{"formula": "PdNb3Ta4", "sg": "P4/mmm, #123", "xc": "r2SCAN", "volume [Å³/atom]": 18}
{"formula": "PtSrBr6", "sg": "C2/c, #15", "xc": "r²SCAN+rVV10", "volume [Å³/atom]": 29}
{"formula": "PdFr2C2", "sg": "P-3m1, #164", "xc": "r2SCAN", "volume [Å³/atom]": 31}
{"formula": "Al2GaIr2CoTi3", "sg": "Amm2, #38", "xc": "r2SCAN", "volume [Å³/atom]": 15}
{"formula": "Na3TeF", "sg": "Pm-3m, #221", "xc": "r2SCAN", "volume [Å³/atom]": 20}
{"formula": "adamite-type Co2PO5H", "xc": "r²SCAN+U", "volume [Å³/atom]": 11}
{"formula": "Ga3ZnSc6", "sg": "P21/m, #11", "xc": "r2SCAN", "volume [Å³/atom]": 20}
{"formula": "Rh3InGe2", "sg": "P63/mmc", "xc": "r2SCAN", "volume [Å³/atom]": 16}
{"formula": "BiLa5Te4", "sg": "I4/mmm, #139", "xc": "r²SCAN+rVV10", "volume [Å³/atom]": 34}
{"formula": "C23H24Cl2CoN5O2P", "sg": "P1", "xc": "r²SCAN+rVV10", "volume [Å³/atom]": 10}
{"formula": "PdSe2Br2", "sg": "C2/m, #12", "xc": "r²SCAN+rVV10", "volume [Å³/atom]": 25}
{"formula": "Ba2LaAg2TaO8", "sg": "P4/mmm", "xc": "r2SCAN", "volume [Å³/atom]": 15}
{"formula": "Ir3La8Te4S", "sg": "R-3m, #166", "xc": "r²SCAN+rVV10", "volume [Å³/atom]": 30}
{"formula": "Na3ThBr7", "sg": "Cm", "xc": "r²SCAN+rVV10", "volume [Å³/atom]": 33}
{"formula": "Cd6ZrSc", "sg": "P-6m2, #187", "xc": "r2SCAN", "volume [Å³/atom]": 21}
{"formula": "Rh2MgSc", "sg": "P4/mmm, #123", "xc": "r2SCAN", "volume [Å³/atom]": 16}